Computed values

At the r2SCAN meta-GGA level, a Ga atom (with a share of the trapped electrons; neighbours O at 1.87, 1.89 and 1.89 Å; nearest metal Ga at 2.41 Å; 3.21 Å from the defect) at interstitial H (charge -1; as a hydroxyl; nearest metals Ga at 2.4 Å, Ga at 2.6 Å, Ga at 2.6 Å, Ga at 2.7 Å and Ga at 2.8 Å) in amorphous Ga2O3 (remark: a learned potential made the glass; metals trap two of the electrons; includes a lasting rearrangement of the glass) shows a Δns in the atomic sphere relative to the same atom without the defect of 0.09. At the r2SCAN meta-GGA level, an In atom (with a share of the trapped electrons; neighbours O at 2.15, 2.23, 2.25 and 2.37 Å; nearest metal In at 3.02 Å; 3.83 Å from the defect) at interstitial H (charge -1; as a hydroxyl; nearest metals In at 2.6 Å, In at 2.8 Å, In at 2.8 Å, In at 2.8 Å and In at 3.2 Å) in amorphous ternary oxide containing indium and zinc in a mole ratio of 2 to 1 (remark: a learned potential made the glass; it may ionize in a larger cell; metals trap two of the electrons, and in HSE06 such forms are almost never as stable as charge +1; includes a lasting rearrangement of the glass) shows a Δns in the atomic sphere relative to the same atom without the defect of 0.13.